Calculated properties

Formula  System  Method  Remark  Result
gaseous C2N2  name: cyanogen  ωB97M-V//ωB97X-D3(BJ)  -  vertical ionization potential 13.33 eV; adiabatic ionization potential 13.11 eV; adiabatic electron affinity 0.37 eV
gaseous N2H4  name: hydrazine  CCSD(T)//ωB97X-D3(BJ)  -  vertical ionization potential 10.18 eV; adiabatic ionization potential 7.99 eV
gaseous AsO(OH)  name: hydroxooxoarsenic  PBE0-D3(BJ)//ωB97X-D3(BJ)  not checked against measurements  vertical ionization potential 10.68 eV; adiabatic ionization potential 10.42 eV; electron affinity (vertical) 0.70 eV; adiabatic electron affinity 0.98 eV; negative-ion vertical detachment energy 1.17 eV
gaseous OsCl3  name: osmium trichloride  PBE0-D3(BJ)//ωB97X-D3(BJ)  not checked against measurements  vertical ionization potential 9.20 eV; adiabatic ionization potential 8.74 eV; electron affinity (vertical) 2.55 eV; adiabatic electron affinity 2.86 eV